We ran LDA on ordered Mg0.5Zn0.5O (Cm) (under uniaxial strain of +1.5% in the [100] direction, other dimensions fixed) and found that its harmonic average of the effective mass of holes over crystal directions is 0.791 m_e, its ΔE vs. the undeformed cell is 1.576 meV atom⁻¹ and its tension-positive uniaxial stress is 2.900 GPa.

When Sn3Se4Te2 (P-3m1) ((0001) plane strained biaxially by +2%) is calculated with PBE+D3(BJ), the a is 3.981 Å, the cell length c is 17.74 Å, the theoretical density is 6.325 g/cm3, the mean NN distance is 2.829 Å, the minimum distance from Sn to its nearest neighbors is 2.768 Å and the longest Sn–X distance (X = first-shell neighbor) is 2.941 Å.